Task: estimate the r²SCAN on r²SCAN+rVV10 geometries result for one HCl molecule in SiO2 in non-crystalline form (at the bottleneck of one simulation cell, within a ring of 8 Si and 8 O, centered 2.03 Å from the nearest atom of the unperturbed glass, shortest contact H···O 1.91 Å) (remark: not checked against measurements; a learned potential made the glass).
Answer: permeation activation energy EP (maximum along the most favorable pathway through the glass, measured from the free gas) 1.48 eV and activation energy for diffusion, from the most stable site to the top of the easiest path through the glass 1.70 eV

Task: estimate the r²SCAN result for an O atom (bonded to 2 In, 1 Ga and 1 Zn; to 2 In and 1 Ga without the defect; 3.43 Å from the defect) at an O vacancy holding one H (charge +1; as H on metal; the missing O was bonded to 3 Ga and 1 Zn; nearest metals Ga at 2.1 Å, Zn at 2.2 Å, Ga at 2.4 Å, Ga at 2.5 Å and Ga at 3.1 Å) in InGaZnO4 in a low-density amorphous state at 5.53 g/cm³ (remark: not checked against measurements; a learned potential made the glass; the structure isn't a minimum in HSE06; without the cell's charged background, about 0.2 eV higher per unit of positive charge; with the core hole its sign may differ).
Answer: O 1s binding energy shift in the initial-state approximation, relative to the O mean in the pristine film 0.06 eV and initial-state ΔBE(O 1s) vs. the same atom without the defect 0.37 eV

Task: estimate the RPBE//rev-vdW-DF2 result for the surface reaction BCl_ads + H_ads → HCl_ads + B_ads on Mo(321) (remark: not checked against measurements).
Answer: ΔE of reaction with adsorbates at infinite separation 1.97 eV

Q: What does r²SCAN+rVV10 give for the reaction CoCp(CO)2 → Co(C5H5)(CO)* + CO* (CoCp(CO)2 = dicarbonyl(cyclopentadienyl)cobalt) at a full inhibitor layer of (dimethylamino)trimethylsilane (bound by SiMe3(NMe2) → SiC5H14N* + ½ H2; 1.9 per nm²) on clean Ru(0001) surface (1.57 nm² supercell) (remark: not checked against measurements; the inhibitors move aside, over an unknown barrier)?
A: The final-state energy with products adsorbed, relative to reactants at infinite separation is -2.67 eV.